Computed values

beta-Ga2O3 (C2/m), Tc on Ga's site, charge +3, spin 1/2, on the Ga site with 4 O at a mean 1.84 Å, about Cs symmetry, nucleus: Ga with 6 O at 1.87 to 2.18 Å, 3.35 Å from the atom with the most spin
functional: DD-PBE0 on HSE06 geometries
remark: the isotropic part lacks core polarization
⁶⁹Ga isotropic hyperfine coupling: 8.96 MHz
Ga-69 dipolar hyperfine constant A_dip (A∥ = A_iso + 2A_dip): 1.28 MHz

argutite (GeO₂), complex formed by Al on the Ge site and Ga on the Ge site (AlGe–GaGe), charge 0, spin 1, about Cs symmetry, nucleus: Ga with 6 O at 1.87 to 2.06 Å, part of the defect, 2.06 Å from the atom with the most spin
functional: HSE06
remark: the isotropic part lacks core polarization
⁶⁹Ga isotropic hyperfine coupling: -36.5 MHz
Ga-69 dipolar hyperfine constant A_dip (A∥ = A_iso + 2A_dip): -0.78 MHz

GaAs, Pt on the Ga site (PtGa), charge 0, spin 3/2, about Td symmetry, nucleus: Ga with 4 As at 2.45 to 2.46 Å, 6.92 Å from the atom with the most spin, mean of 12 alike
functional: PBEsol on HSE06 geometries
remark: the ground state is unsure; the isotropic part lacks core polarization
⁶⁹Ga isotropic hyperfine coupling: 2.01 MHz
Ga-69 dipolar hyperfine constant A_dip (A∥ = A_iso + 2A_dip): 0.24 MHz

GaN, complex formed by B on the Ga site and Ca on the Ga site (BGa–CaGa), charge 0, spin 1/2, about Cs symmetry, nucleus: Ga with 4 N at 1.95 Å, 3.46 Å from the atom with the most spin
functional: r²SCAN on HSE06 geometries
remark: the isotropic part lacks core polarization; in a test radical the isotropic part was over 25% off the all-electron value
⁶⁹Ga isotropic hyperfine coupling: -11.9 MHz
Ga-69 dipolar hyperfine constant A_dip (A∥ = A_iso + 2A_dip): 0.55 MHz

GaP, complex formed by Zn on the Ga site and a H interstitial defect (Zn_Ga–Hᵢ), charge -1, spin 1/2, about Cs symmetry, nucleus: Ga with 4 P at 2.36 Å, 3.89 Å from the atom with the most spin
functional: PBEsol on HSE06 geometries
remark: this charge is never the stable one; the isotropic part lacks core polarization
⁶⁹Ga isotropic hyperfine coupling: 97.3 MHz
Ga-69 dipolar hyperfine constant A_dip (A∥ = A_iso + 2A_dip): 3.94 MHz